First-principles data

We ran ωB97M-V//ωB97X-D3(BJ) on the gas-phase ion-pair formation e⁻ + BH2(OSiMe3) → BH(OSiMe3)⁺ + H⁻ + e⁻ (remark: not checked against measurements) and found that its thermodynamic energy threshold E_thr at 0 K is 9.10 eV.

We ran PBE0-D3(BJ)//ωB97X-D3(BJ) on the gas-phase ion-pair formation e⁻ + ZnCl2(OMe2) → ZnCl(OMe2)⁺ + Cl⁻ + e⁻ (remark: not checked against measurements) and found that its thermodynamic energy threshold E_thr at 0 K is 7.39 eV.

We ran PBE0-D3(BJ)//ωB97X-D3(BJ) on the gas-phase dissociative electron attachment e⁻ + MoCl4(OMe) → MoCl3(OMe)⁻ + Cl (remark: not checked against measurements) and found that its thermodynamic energy threshold E_thr at 0 K is 0.10 eV.

When the appearance of H⁺ from gaseous SnHI2 under electron impact (co-products: SnI2 + 2 e⁻) is calculated with B2GP-PLYP-D3(BJ)//ωB97X-D3(BJ) (remark: not checked against measurements), the thermodynamic energy threshold E_thr at 0 K is 14.63 eV.

We ran CCSD(T)//ωB97X-D3(BJ) on electron-impact cracking of InF3 gas to InF2⁺ + F + 2e⁻ (remark: not checked against measurements) and found that its thermodynamic energy threshold E_thr at 0 K is 13.44 eV.

We ran B2GP-PLYP-D3(BJ)//ωB97X-D3(BJ) on electron attachment to an isolated IrF3(NH2) molecule with dissociation into neutral IrF3 and the NH2⁻ anion (remark: not checked against measurements) and found that its thermodynamic energy threshold E_thr at 0 K is 2.49 eV.

When electron-impact cracking of H2NO gas to NH2⁺ + O + 2e⁻ is calculated with B2GP-PLYP-D3(BJ)//ωB97X-D3(BJ) (remark: not checked against measurements), the thermodynamic energy threshold E_thr at 0 K is 14.79 eV.

When the gas-phase dissociative ionization e⁻ + Ta(NtBu)(NH2)2 → Ta(NtBu)(NH2)⁺ + NH2 + 2 e⁻ is calculated with B2GP-PLYP-D3(BJ)//ωB97X-D3(BJ) (remark: not checked against measurements), the thermodynamic energy threshold E_thr at 0 K is 10.68 eV.

We ran B2GP-PLYP-D3(BJ)//ωB97X-D3(BJ) on the gas-phase dissociative electron attachment e⁻ + Ru(C6H6)(cod) → Ru(cod)⁻ + C6H6 (cod: 1,5-cyclooctadiene) (remark: not checked against measurements) and found that its thermodynamic energy threshold E_thr at 0 K is 2.73 eV.

We ran r2SCAN-D4//ωB97X-D3(BJ) on the electron-impact fragmentation of WCl2Br3 gas into the cation WCl2Br2⁺ and the atomic anion Br⁻ (remark: not checked against measurements) and found that its thermodynamic energy threshold E_thr at 0 K is 6.71 eV.

When the gas-phase dissociative ionization e⁻ + CHFBr2 → CFBr2 + H⁺ + 2 e⁻ is calculated with CCSD(T)//ωB97X-D3(BJ), the thermodynamic energy threshold E_thr at 0 K is 17.72 eV.

When the gas-phase dissociative ionization e⁻ + SiF(NMe2)3 → SiF(NMe2)2 + NMe2⁺ + 2 e⁻ is calculated with ωB97M-V//ωB97X-D3(BJ) (remark: not checked against measurements; a ground state's spin is unsure; the ion is taken intact, though it has a lower isomer), the thermodynamic energy threshold E_thr at 0 K is 13.25 eV.

When the gas-phase dissociative ionization e⁻ + SiF3(dmae) → SiF3 + dmae⁺ (rearranged) + 2 e⁻ (dmae: 2-dimethylaminoethoxo) is calculated with PBE0-D3(BJ)//ωB97X-D3(BJ) (remark: not checked against measurements), the thermodynamic energy threshold E_thr at 0 K is 10.28 eV.

We ran PBE0-D3(BJ)//ωB97X-D3(BJ) on the process CS(g) + e⁻ → C⁺(g) + S(g) + 2e⁻ (remark: not checked against measurements) and found that its thermodynamic energy threshold E_thr at 0 K is 18.72 eV.

We ran B2GP-PLYP-D3(BJ)//ωB97X-D3(BJ) on the gas-phase ion-pair formation e⁻ + NiCl(NH2) → NiCl⁺ + NH2⁻ + e⁻ (remark: not checked against measurements) and found that its thermodynamic energy threshold E_thr at 0 K is 11.66 eV.

When the gas-phase dissociative electron attachment e⁻ + ScCl2(OMe) → ScCl(OMe) + Cl⁻ is calculated with r2SCAN-D4//ωB97X-D3(BJ) (remark: not checked against measurements), the thermodynamic energy threshold E_thr at 0 K is 1.72 eV.

When the appearance of I⁺ from gaseous CHBrI under electron impact (co-products: CHBr + 2 e⁻) is calculated with CCSD(T)//ωB97X-D3(BJ) (remark: not checked against measurements; a ground state's spin is unsure; spin-contaminated), the thermodynamic energy threshold E_thr at 0 K is 12.61 eV.

We ran ωB97M-V//ωB97X-D3(BJ) on the gas-phase dissociative electron attachment e⁻ + InMe2(NH2) → InMe2⁻ + NH2 (remark: not checked against measurements) and found that its thermodynamic energy threshold E_thr at 0 K is 2.07 eV.

We ran PBE0-D3(BJ)//ωB97X-D3(BJ) on the gas-phase dissociative ionization e⁻ + AlH(NEtMe2) → AlH⁺ + NEtMe2 + 2 e⁻ (remark: not checked against measurements) and found that its thermodynamic energy threshold E_thr at 0 K is 8.91 eV.

When the gas-phase ion-pair formation e⁻ + SeCl(OEt) → Se(OEt)⁺ + Cl⁻ + e⁻ is calculated with CCSD(T)//ωB97X-D3(BJ) (remark: not checked against measurements), the thermodynamic energy threshold E_thr at 0 K is 7.68 eV.

We ran ωB97M-V//ωB97X-D3(BJ) on electron-impact cracking of AlClI gas to AlI⁺ + Cl + 2e⁻ (remark: not checked against measurements) and found that its thermodynamic energy threshold E_thr at 0 K is 11.72 eV.

We ran B2GP-PLYP-D3(BJ)//ωB97X-D3(BJ) on the gas-phase dissociative ionization e⁻ + Mg(OH)(OMe) → Mg(OH)⁺ + OCH3 + 2 e⁻ (remark: not checked against measurements) and found that its thermodynamic energy threshold E_thr at 0 K is 11.51 eV.

When dissociative electron capture by gaseous MoCl(OH) to give Mo(OH)⁻ and atomic chlorine is calculated with B2GP-PLYP-D3(BJ)//ωB97X-D3(BJ) (remark: not checked against measurements), the thermodynamic energy threshold E_thr at 0 K is 3.64 eV.

We ran B2GP-PLYP-D3(BJ)//ωB97X-D3(BJ) on the gas-phase dissociative electron attachment e⁻ + Sn(OH)(OiPr) → Sn(OiPr)⁻ + OH (remark: not checked against measurements) and found that its thermodynamic energy threshold E_thr at 0 K is 3.19 eV.